DFT results

| Crystal | Symmetry | Method | Average of the 9 shortest interatomic distances from the Co site [Å] |
|---|---|---|---|
| CoCe2Ge | P21/m, No. 11 | DFT-PBEsol | 2.819 |